DFT results

| crystal | space group | case | theory | density of electronic states g(E) within roughly 0.2 eV on either side of the Fermi level [states/eV per atom] |
|---|---|---|---|---|
| VNbC2 | P-6m2 | (11-20) surface, 8.8 Å film | DFT (PBEsol) | 0.648 |